With PBE+D3(BJ), we obtain for a freestanding sheet of BiSbI6 in R3, No. 146 (2 monolayers) a mean nearest-neighbor separation of 3.044 Å, a thickness between the outermost atoms of 10.49 Å and an average spacing between neighboring layers of 6.890 Å.
With DFT (PBE), we obtain for the (110) surface plane of NiAs2 (nickel diarsenide) in Fm-3m, No. 225 (8.3 Å thin film) a mean nearest-neighbor separation of 2.426 Å, a film thickness (nucleus to nucleus) of 6.337 Å and a closest atom–atom distance of 2.360 Å.
With DFT (PBEsol), we obtain for the (010) surface plane of GaAlNP in Cm, No. 8 (3.5 Å thin film) a mean nearest-neighbor separation of 1.933 Å, a film thickness (nucleus to nucleus) of 3.436 Å and a closest atom–atom distance of 1.795 Å.
With DFT (PBE), we obtain for the (100) surface of NbCr3C4 in C2/m (4.8 Å film) a mean nearest-neighbor separation of 1.891 Å, a film thickness (nucleus to nucleus) of 4.134 Å and a closest atom–atom distance of 1.770 Å.
Calculations on the (100) surface plane of Ni3Fe in I4/mmm, No. 139 (3.5 Å thin film) with DFT (PBEsol) yield a mean nearest-neighbor separation of 2.372 Å, a film thickness (nucleus to nucleus) of 1.649 Å and a closest atom–atom distance of 2.369 Å.
With DFT (PBE), we obtain for the (010) surface plane of WMo in Cmmm, No. 65 (11.2 Å thin film) a mean nearest-neighbor separation of 2.689 Å, a film thickness (nucleus to nucleus) of 8.825 Å and a closest atom–atom distance of 2.675 Å.
With DFT (PBEsol), we obtain for the (11-20) surface plane of VSiC2 in P3m1, No. 156 (7.8 Å thin film) a mean nearest-neighbor separation of 1.858 Å, a film thickness (nucleus to nucleus) of 6.441 Å and a closest atom–atom distance of 1.795 Å.
Calculations on the (001) surface plane of bcc elemental iron (21.3 Å thin film) with DFT (PBE) yield a mean nearest-neighbor separation of 2.455 Å, a film thickness (nucleus to nucleus) of 19.99 Å and a closest atom–atom distance of 2.443 Å.
With rVV10, we obtain for a freestanding sheet of 2H-tin(IV) sulfide in P-3m1, No. 164 (2 monolayers) a mean nearest-neighbor separation of 2.621 Å, a thickness between the outermost atoms of 8.837 Å and an average spacing between neighboring layers of 5.852 Å.
With DFT (r2SCAN), we obtain for the (101) surface plane of rutile germanium oxide (7.3 Å thin film) a mean nearest-neighbor separation of 1.777 Å, a film thickness (nucleus to nucleus) of 6.671 Å and a closest atom–atom distance of 1.736 Å.
With rev-vdW-DF2, we obtain for a freestanding sheet of 2H-tungsten telluride (thickness 1 layer) a mean nearest-neighbor separation of 2.735 Å, a thickness between the outermost atoms of 3.636 Å and a unit-cell edge length a of 3.538 Å.
Calculations on the (110) surface plane of TiNbC2 in P4/mmm, No. 123 (8.8 Å thin film) with DFT (PBEsol) yield a mean nearest-neighbor separation of 2.117 Å, a film thickness (nucleus to nucleus) of 6.667 Å and a closest atom–atom distance of 2.042 Å.
Calculations on the (100) surface of RuCoSi2 in P21 (9.1 Å film) with DFT (PBEsol) yield a mean nearest-neighbor separation of 2.301 Å, a film thickness (nucleus to nucleus) of 7.938 Å and a closest atom–atom distance of 2.282 Å.
With DFT (PBEsol), we obtain for the (100) surface plane of GeC3 in Imm2, No. 44 (7.1 Å thin film) a mean nearest-neighbor separation of 1.589 Å, a film thickness (nucleus to nucleus) of 6.066 Å and a closest atom–atom distance of 1.347 Å.
Calculations on the (110) surface plane of BaSrBiCl in P4/mmm, No. 123 (13.2 Å thin film) with DFT (PBEsol) yield a mean nearest-neighbor separation of 3.219 Å, a film thickness (nucleus to nucleus) of 10.40 Å and a closest atom–atom distance of 3.092 Å.
With DFT (PBEsol), we obtain for the (010) surface plane of ZrTaN2 in C2/m, No. 12 (7.6 Å thin film) a mean nearest-neighbor separation of 2.116 Å, a film thickness (nucleus to nucleus) of 6.149 Å and a closest atom–atom distance of 1.988 Å.
Calculations on the (010) surface plane of GeSiO4 in P21/c, No. 14 (8.7 Å thin film) with DFT (PBE) yield a mean nearest-neighbor separation of 1.777 Å, a film thickness (nucleus to nucleus) of 8.454 Å and a closest atom–atom distance of 1.717 Å.
With DFT (PBE), we obtain for the (110) surface plane of rock salt muriate of potash in Fm-3m, No. 225 (6.8 Å thin film) (remark: doubtful) a mean nearest-neighbor separation of 3.126 Å.
Calculations on the (11-20) surface plane of TiRh in R-3m, No. 166 (5.9 Å thin film) with DFT (PBEsol) yield a mean nearest-neighbor separation of 2.527 Å, a film thickness (nucleus to nucleus) of 4.426 Å and a closest atom–atom distance of 2.486 Å.
Calculations on the (0001) surface of rhombohedral Sb in R-3m (7.4 Å film) with DFT (PBEsol) yield a mean nearest-neighbor separation of 2.911 Å, a film thickness (nucleus to nucleus) of 5.219 Å and a closest atom–atom distance of 2.911 Å.
Calculations on the (110) surface plane of ZrTiN2 in P4/mmm, No. 123 (4.4 Å thin film) with DFT (PBEsol) yield a mean nearest-neighbor separation of 2.102 Å, a film thickness (nucleus to nucleus) of 2.237 Å and a closest atom–atom distance of 2.052 Å.
Calculations on the (110) surface plane of MoAs (molybdenum monoarsenide) in I41md, No. 109 (4.7 Å thin film) with DFT (PBEsol) yield a mean nearest-neighbor separation of 2.503 Å, a film thickness (nucleus to nucleus) of 3.900 Å and a closest atom–atom distance of 2.486 Å.
Calculations on the (0001) surface plane of hexagonal close-packed palladium (18.5 Å thin film) with DFT (PBE) yield a mean nearest-neighbor separation of 2.768 Å, a film thickness (nucleus to nucleus) of 16.19 Å and a closest atom–atom distance of 2.768 Å.
Calculations on the (001) surface plane of pyrite-type palladium diselenide (15.8 Å thin film) with DFT (PBEsol) yield a mean nearest-neighbor separation of 2.465 Å, a film thickness (nucleus to nucleus) of 13.91 Å and a closest atom–atom distance of 2.405 Å.
With DFT (PBEsol), we obtain for the (001) surface plane of α-sodium trioxovanadate(V) (8.3 Å thin film) a mean nearest-neighbor separation of 1.819 Å, a film thickness (nucleus to nucleus) of 7.888 Å and a closest atom–atom distance of 1.623 Å.
With DFT (PBE), we obtain for the (100) surface plane of W3Mo2 in C2/m, No. 12 (19.5 Å thin film) a mean nearest-neighbor separation of 2.676 Å, a film thickness (nucleus to nucleus) of 17.80 Å and a closest atom–atom distance of 2.552 Å.
Calculations on the (11-20) surface plane of θ-tantalum mononitride in P-6m2, No. 187 (7.3 Å thin film) with DFT (PBEsol) yield a mean nearest-neighbor separation of 2.133 Å, a film thickness (nucleus to nucleus) of 5.670 Å and a closest atom–atom distance of 2.048 Å.
Calculations on the (10-10) surface plane of wurtzite zinc(II) selenide in P63mc, No. 186 (6.9 Å thin film) with DFT (PBEsol) yield a mean nearest-neighbor separation of 2.372 Å, a film thickness (nucleus to nucleus) of 5.035 Å and a closest atom–atom distance of 2.331 Å.
Calculations on the (100) surface of TaNbO5 in Pmn21 (9.5 Å film) with DFT (LDA) yield a mean nearest-neighbor separation of 1.886 Å, a film thickness (nucleus to nucleus) of 8.532 Å and a closest atom–atom distance of 1.800 Å.
Calculations on a sheet of WO2Br2 in Pmma (1 layer) with rev-vdW-DF2 yield a mean nearest-neighbor separation of 2.086 Å, a thickness between the outermost atoms of 4.937 Å, a unit-cell edge length a of 3.880 Å and a unit cell dimension b of 7.548 Å.
Calculations on a (10-10) slab of SnCu (≈11 Å thick, Sn → Bi substitution at the outermost Sn sites) with DFT (PBEsol) yield a mean nearest-neighbor separation of 2.563 Å, a thickness between the outermost atoms of 9.445 Å and a nearest-neighbor distance between a substituted site and the rest of the film of 2.706 Å.
With DFT (PBE), we obtain for the (0001) surface plane of C40 tungsten silicide (11.1 Å thin film) a mean nearest-neighbor separation of 2.506 Å, a film thickness (nucleus to nucleus) of 8.995 Å and a closest atom–atom distance of 2.441 Å.